First-principles data

According to r2SCAN, interstitial K in amorphous W2C (starting positions at the largest voids, after relaxation, mean over sites) (remark: this method missed its lab check; a learned potential made the glass; other atoms move most in some hops; single hops understate the barrier to diffusion) has a lowest hopping barrier (single jump) of 2.97 eV.
At the PBEsol on r²SCAN geometries level, interstitial Nb in amorphous Hf41Si11N48 (starting positions at the largest voids, after relaxation, mean over sites) (remark: the same calculation in r2SCAN missed its lab check; a learned potential made the glass; single hops understate the barrier to diffusion) shows a lowest hopping barrier (single jump) of 1.60 eV and a transition-state solution energy for the easiest hop, relative to bulk niobium of 1.89 eV.
At the PBEsol on r²SCAN geometries level, interstitial Na in amorphous Ir45Ta55 (starting positions at the largest voids, after relaxation, mean over sites) (remark: the same calculation in r2SCAN missed its lab check; a learned potential made the glass; single hops understate the barrier to diffusion) shows a lowest hopping barrier (single jump) of 1.49 eV.
At the r2SCAN level, interstitial Re in amorphous ZrB2 (starting positions at the largest voids, after relaxation, mean over sites) (remark: this method missed its lab check; a learned potential made the glass; single hops understate the barrier to diffusion) shows a lowest hopping barrier (single jump) of 3.02 eV and a transition-state solution energy for the easiest hop, relative to bulk rhenium of 3.04 eV.
At the r2SCAN level, interstitial Pd in amorphous Ti47N33O20 (starting positions at the largest voids, after relaxation, mean over sites) (remark: this method missed its lab check; a learned potential made the glass; other atoms move most in some hops; single hops understate the barrier to diffusion) shows a lowest hopping barrier (single jump) of 1.22 eV and a transition-state solution energy for the easiest hop, relative to bulk palladium of 2.44 eV.
At the RPBE on r²SCAN geometries level, interstitial Bi in amorphous Ta2N (starting positions at the largest voids, after relaxation, mean over sites) (remark: the same calculation in r2SCAN missed its lab check; a learned potential made the glass; single hops understate the barrier to diffusion) shows a lowest hopping barrier (single jump) of 2.54 eV.